DFT results

At the PBEsol level, orthorhombic Ag2F5Li3 (space group #71) (+0.8% biaxial strain in the (001) plane) shows a calculated minimum direct band gap of 1.208 eV. At the r2SCANh level, tetragonal CdHgSe2 (space group #115) shows a calculated minimum direct band gap of 0.704 eV.